First-principles data

| compound | symmetry | system | method | lattice thermal conductivity within one 100 nm grain (a) [W/(m K)] | lattice thermal conductivity within one 100 nm grain (b) [W/(m K)] | lattice thermal conductivity within one 100 nm grain (c) [W/(m K)] |
|---|---|---|---|---|---|---|
| Cd$_{2}$TeSe | No. 156 | absolute temperature 300 K | r2SCAN+rVV10 | 2.0 | 2.0 | 1.7 |
| CuAuAl$_{2}$Te$_{4}$ | No. 82 | absolute temperature 300 K | r2SCAN+rVV10 | 0.93 | 0.93 | 0.69 |